crystal & system & method & remark & energy relative to AbA Ba stacking [meV per unit cell] & interlayer spacing d (between the facing atomic planes) [Å] & electrostatic potential offset between vacuum plateaus (top minus bottom) [mV] \\
\hline
antiparallel bilayer of boron phosphide on MoS2 with its upper layer shifted 7/12 of the cell's long diagonal from AbA Ac stacking & sites lettered from the bottom, anions in capitals, strained to a common lattice, AbA Ba is at 1/3 & r2SCAN+rVV10 & not checked against measurements & -17.16 & 3.415 & 220.5 \\